[DFT-r2SCAN] GeMoO4 (space group C2/m): D_calc = 6.34 g/cm³, decomposition energy ΔEd (compound minus competing phases) = 26 meV atom⁻¹, atomisation energy per atom = 5.42 eV/atom, DOS(EF) = 0.04 per eV per atom
[DFT-r2SCAN] V2TaC2 (space group R-3m): D_calc = 9.21 g/cm³, decomposition energy ΔEd (compound minus competing phases) = 66 meV atom⁻¹, atomisation energy per atom = 7.10 eV/atom, DOS(EF) = 0.49 per eV per atom